With HISS, we obtain for H interstitial near the interfaces of ZrO2 on SiO2 on Si(001) (1.0 Å into the Si from interface 1, the upper (001) face of Si against SiO2, bonded to 2 Si at charge +1, bonded to 1 Zr at charge -1, Fermi level at the VBM of Si, against H2 molecules) (remark: one site in one model; its depth differs with its charge; not checked against measurements) a defect formation energy E_f for q = -1 of 0.89 eV.

Calculations on an O vacancy in amorphous In-Ga-Zn oxide (In:Ga:Zn = 1:2:1) (mean over 8 sites with 1 In + 2 Ga around the O site, Fermi level at the conduction band minimum, against ½O2) with hybrid DFT (HSE06) (remark: a learned potential made the glass; not checked against measurements) yield an E^f (q = 0) of 3.58 eV.

Calculations on N(CH3)2 adsorbed on Mo(110) precovered with 10.7 O per nm² (1.12 nm² cell) with RPBE//rev-vdW-DF2 (remark: the same calculation in rev-vdW-DF2 missed its lab check on clean surfaces; the layer has a lower arrangement that the search missed) yield a formation energy relative to CH4(g), NH3(g) and H2(g) of 2.11 eV and an E_ads − E_ads(clean surface), positive if weaker of 0.29 eV.

Calculations on an adsorbed H atom on the Si-terminated Mo3Si(110) surface precovered with 7.4 Br atoms/nm² (1.35 nm² cell) with optB88-vdW//rev-vdW-DF2 (remark: the same calculation in rev-vdW-DF2 missed its lab check on clean surfaces) yield a reaction energy of formation from gaseous H2 of -0.09 eV and an E_ads − E_ads(clean surface), positive if weaker of -0.07 eV.

With rev-vdW-DF2, we obtain for Mo(CH3NCH2) adsorbed on Si-terminated tetragonal MoSi2(112) (remark: this method missed its lab check) an E_form using solid Mo and CH4, NH3 and H2 gases as references of 1.34 eV.

With hybrid DFT (HSE06), we obtain for the N-for-O substitution in amorphous Ga-Zn oxide with 5 Ga to every 1 Zn (at an O site originally bonded to Ga at 1.83 Å, Ga at 1.84 Å, Ga at 1.92 Å, Fermi level at the conduction band minimum, against ½N2 and ½O2) (remark: a learned potential made the glass; not checked against measurements, and a related check on crystals missed; a single hole may be bound too weakly; one site in one model) an E^f (q = 0) of 4.79 eV.

With hybrid DFT (HSE06), we obtain for oxygen vacancy in amorphous indium–gallium–zinc oxide (In:Ga:Zn atomic ratio 1:1:4) (mean over 4 sites with 1 In + 1 Ga + 2 Zn around the O site, Fermi level at the conduction band minimum, against ½O2) (remark: a learned potential made the glass; not checked against measurements) an E^f (q = +2) of 3.18 eV.

Calculations on F on O's site in amorphous In-Ga oxide (In:Ga = 2:1) (mean over 6 sites with 1 In + 1 Ga around the defect's anion, Fermi level at the conduction band minimum, against ½F2 and ½O2) with hybrid DFT (HSE06) (remark: a learned potential made the glass; not checked against measurements) yield an E^f (q = +1) of -1.16 eV.